Computed values

Calculations on the (110) facet of Ca$_{2}$YAu$_{3}$ [Cmmm] (outermost layer half a layer of Au, subsurface Ca, Au and Y) with r²SCAN yield a surface energy of 1.0 J/m2.

Calculations on the (103) facet of YCo$_{2}$B$_{2}$ [I4/mmm] (outermost layer Co, subsurface B) with r²SCAN yield a surface energy of 2.2 J/m2.

With r²SCAN, we obtain for the (10$\bar{1}$) facet of Ni$_{7}$Si$_{8}$ [P2/m] (outermost layer half a layer of Ni, subsurface Ni$_{2}$Si$_{2}$) a surface energy of 1.8 J/m2.

Calculations on the (101) surface of KAlTe2 [I4/mcm] (ending in Te over KAl) with r²SCAN+rVV10 yield a surface energy of 0.5 J/m2.

With r²SCAN, we obtain for the (110) facet of L21 Zr$_{2}$TiAl (outermost layer Zr$_{2}$TiAl, subsurface Zr$_{2}$TiAl) a surface energy of 1.8 J/m2.

With r²SCAN, we obtain for the (100) surface of LiGaO2 [Pna21] (ending in LiGaO2 over LiGaO2) a surface energy of 1.5 J/m2.

Calculations on the (1110) facet of Mg$_{2}$Zn$_{3}$SeS$_{4}$ [I$\bar{4}$m2] (outermost layer Mg$_{2}$Zn$_{3}$SeS$_{4}$, subsurface Mg$_{2}$Zn$_{3}$SeS$_{4}$) with r²SCAN yield a surface energy of 0.6 J/m2.

With r²SCAN+rVV10, we obtain for the (100) surface of Ba2FeSbS5 [Pnma] (ending in S over Sb) a surface energy of 0.5 J/m2.

With r²SCAN, we obtain for the (211) surface of NaYTiO4 [Pbcm] (ending in Na2O over 2 O) a surface energy of 1.1 J/m2.

Calculations on the (10$\bar{1}$0) facet of La$_{3}$FeGaS$_{7}$ [P6$_{3}$] (outermost layer half a layer of Fe, subsurface 2 S) with r²SCAN yield a surface energy of 0.7 J/m2.

Calculations on Ir2TbSi2(001) [I4/mmm] (outermost layer a half-occupied layer of Tb, subsurface Si) with r²SCAN yield a surface energy of 1.7 J/m2.

With r²SCAN, we obtain for the (0001) facet of LuIr$_{3}$B$_{2}$ [P6/mmm] (outermost layer half a layer of LuB$_{2}$, subsurface 3 Ir) a surface energy of 2.4 J/m2.

With r²SCAN+rVV10, we obtain for the (110) facet of HgZnTe$_{2}$ [Pmc2$_{1}$] (outermost layer HgZnTe$_{2}$, subsurface HgZnTe$_{2}$) a surface energy of 0.3 J/m2.

With r²SCAN, we obtain for the (110) facet of orthorhombic triiron boride (outermost layer FeB, subsurface 2 Fe) a surface energy of 2.6 J/m2.

With r²SCAN+U, we obtain for the (010) surface of Mn(SeO3)2 [P21/c] (ending in O over O, Se, O and Mn) a surface energy of 0.8 J/m2.

Calculations on CaBaGeS4(10-1) [P2_1/m] (outermost layer Ca, subsurface 3 S) with r²SCAN+rVV10 yield a surface energy of 0.4 J/m2.